Computed values

When the Mn_Co (q = 0) defect in cubic Mn2CoSb [F-43m] (32-atom cell) is calculated with r²SCAN (remark: doubtful: the cell may not be fully relaxed), the mean radial shift ⟨Δr⟩ of the defect's first neighbours (negative if inward) is 0.069 Å and the maximum displacement of a host atom from its unrelaxed position is 0.105 Å.
When La substituting for Ba (8-fold site) in Ba3Mn2S6 [Fmmm] (1 in 9) is calculated with HSE12s, the net spin magnetisation per cell is 25 μB and the maximum site-projected spin moment is 4.164 μB.
When trigonal La11ZrZn12Sn12 [P-31m] is calculated with HSE, the D(E) averaged from about 0.4 eV below to about 0.4 eV above EF is 0.259 states/eV per atom.
When orthorhombic Sn3SiGe [Imm2] is calculated with GFN1-xTB (tight binding), the average volume per atom is 28.2 Å^3/atom.
We ran r²SCAN on tetragonal RuFe2Al3 [P4/mmm] and found that its unit-cell parameter a is 3.049 Å and its c lattice constant is 8.275 Å.
We ran r²SCAN on the (110) surface plane of tetragonal Ti2WNi [P4/mmm] (10.9 Å film) and found that its average nearest-neighbour interatomic distance is 2.580 Å, its geometric slab thickness excluding atomic radii is 8.724 Å and its minimum interatomic distance is 2.477 Å.
We ran SevenNet-l3i5 (machine-learned potential) on the Pb_Sb defect in a sheet of ScSbSe3 (1 in 4) and found that its substitutional energy is -0.41 eV.
We ran HSE on the (10-10) surface of CePtIn [P-62m] (19.5 Å film) (remark: doubtful: it includes the strain energy of another functional's geometry) and found that its E_surf is 1.43 J/m².
When the Ru_Co defect (9-fold site) in tetragonal Co5Sn7 [I4mm] (1 in 15) is calculated with r²SCAN, the substitutional energy is -0.24 eV.
When the (001) surface plane of monoclinic NaAsS2 [C2/c] (5.5 Å film) is calculated with GGA-PBEsol, the E_surf is 0.18 J/m².
We ran r²SCAN on tetragonal Ir3Co4Pt [P4mm] and found that its average volume per atom is 12.8 Å^3/atom.
We ran LAK on tetragonal K2Li3AgV2O8 [P-4] and found that its conduction-band effective mass is 1.99 m0.
When the (100) surface plane of tetragonal Ti2Mo2N3 [I4/mmm] (4.2 Å film) is calculated with r²SCAN, the electron work function is 3.03 eV.
When the Rh_Co defect in hexagonal CaCo2In9 [P6/mmm] (1 in 6) is calculated with vdW-DF3-opt2, the D(E) averaged from about 0.4 eV below to about 0.4 eV above EF is 0.386 states/eV per atom.
We ran r²SCAN+rVV10 on a neutral N vacancy (site 2 of 8) in Sc3InAl4N8 [Pm] (48-atom cell, from the pure elements) (remark: doubtful: it includes the strain energy of another functional's geometry) and found that its E_form is 4.78 eV.
We ran MS-B86bl on the (10-10) surface plane of rhombohedral Rb3K2AgSb2 [R-3m] (8.7 Å film) (remark: doubtful: it includes the strain energy of another functional's geometry) and found that its E_surf is 0.28 J/m².